{"compound": "delafossite CuInO2", "space_group": "R-3m", "method": "GGA-PBEsol", "bulk modulus [GPa]": 134}
{"compound": "monoclinic KRbLi₂Cd₂O₄", "space_group": "Cm, No. 8", "method": "MACE-MPA-0 (machine-learned potential)", "shear modulus (Hill average) [GPa]": 25.59, "Young's modulus (Hill average) [GPa]": 65.69, "highest zone-centre vibration of the computed cell [cm⁻¹]": 470.4, "energy of mixing from RbLiCdO2 and KLiCdO2 in the P3m1 structure [meV/atom]": 3.865, "Poisson's ratio (Hill average)": 0.283, "longitudinal speed of sound in a polycrystal [km/s]": 4.338}
{"compound": "tetragonal TiMnSb", "space_group": "P4/nmm, No. 129", "method": "HSE", "computed band gap [eV]": 0.0}
{"compound": "rhombohedral CaLa₂ZrO₆", "space_group": "R3, No. 146", "method": "r²SCAN", "remark": "doubtful", "hole mass (harmonic mean over directions) [m_e]": 2.412}